clean Si(001)-2x1, reaction Si4H10(g) → Si2H5* + Si2H5* (dissociative adsorption; the two halves go to the two atoms of one dimer) at whichever two nearby dimer atoms give the lowest path (bare Si and bare Si), slab model with a 2.36 nm² lateral cell
functional: r2SCAN+rVV10
Si-Si distance at the transition state (a bond that the reaction forms, shorter of two): 2.52 Å
Si-Si distance at the transition state (a bond that the reaction forms, longer of two): 2.60 Å
transition-state interatomic distance of the Si–Si bond broken in the reaction: 2.50 Å
lower-bound estimate of the transition structure's imaginary frequency: 138 1/cm